DFT results

We ran r2SCAN+rVV10 on the band of the symmetric Hf-O stretch of O bonded to two Hf (mixed with the symmetric Hf-O stretch of OH bonded to two Hf; one mode per cell) at the reacting site after the step Hf-O-H* + HfCl4 → Hf-O-HfCl3* + HCl (earlier: HfCl4 binds at O-H and loses Cl as HCl, then H2O replaces the grafted group's Cl with OH, releasing HCl (three times)) on α-cristobalite SiO2(101) with 4.9 single silanols per nm² (1.6 nm² cell) (remark: the product may have lower forms; less sure, as it couples to atoms that were held) and found that its relative weight of the specified vibration in the band is 55 %.